First-principles data

1. α-Bi$_{2}$Se$_{3}$(0001) slab: r2SCAN+rVV10 depth of the conduction band minimum below the vacuum level in semilocal DFT 5.15 eV, E$_{vac}$ − E$_{VBM}$ (semilocal DFT) 5.64 eV
2. Pd$_{5}$BaAs$_{2}$ (Immm, No. 71): RPBE (remark: −0.26 eV on another face) DFT-RPBE adsorption energy E$_{ads}$ of H -0.59 eV
3. SrZr5O11 (P21/c): DFT (r2SCAN) volumetric mass density 4.80 g/cm3, decomposition energy ΔE$_{d}$ (compound minus competing phases) 104 meV per atom, cohesive energy E$_{c}$ 7.22 eV per atom
4. Ti$_{2}$NaSbO$_{6}$ (P4mm, No. 99), neutral O-site vacancy: DFT (r2SCAN) change in net spin moment caused by a single vacancy 0.00 μ_B
5. NiCuS$_{2}$ (R3m, No. 160): DFT (PBEsol) formation energy per atom -0.3 eV per atom
6. MgLi$_{2}$F$_{4}$ (P4$_{1}$22, No. 91), ion: Mn2+: r2SCAN+U, scaled to measurement E$_{em}$(Mn²⁺) from r²SCAN+U 1.94 eV
7. Sn$_{3}$La$_{6}$O$_{2}$(110) slab (Cmmm, No. 65): DFT (r2SCAN) E$_{vac}$ − E$_{F}$ 3.5 eV
8. Au$_{2}$CaSr (Pmma, No. 51): DFT (r2SCAN) formation energy per atom -0.8 eV per atom
9. Al$_{15}$Mg$_{24}$SbN$_{32}$ (P1, No. 1), spin-unpolarized: r2SCANh volumetric mass density 3.30 g/cm3
10. Al$_{8}$Mg$_{3}$La (P3m1, No. 156): DFT (r2SCAN) magnetic moment 0.0 Bohr magnetons per atom
11. MgV4O10 (P-1): r2SCAN+U (remark: the magnetic order is undecided) site magnetic moment (max.) 0.69 μ_B, μ_0M_s 0.13 T, FM stabilisation energy against the most favourable competing order 0.0 meV per magnetic atom
12. Bi$_{8}$Ga$_{15}$AuP$_{8}$ (C2, No. 5): r2SCAN+rVV10 formation energy per atom -0.2 eV per atom